Simulation summary

| crystal | symmetry | system | theory | mean electron effective mass [electron masses] |
|---|---|---|---|---|
| K4Cl3Br | R-3m | +3% biaxial strain in the (0001) plane, other dimensions held | PBE+D3 | 0.45 |
| ordered Mg0.2Zn0.8Se0.2Te0.8 | Imm2 | under uniaxial strain of -1.2% in the [001] direction | PBE | 0.10 |